Compound; Symmetry; Method; Bulk modulus [GPa]
TiW3S5Te3; P3m1; HSE06+D3(BJ); 66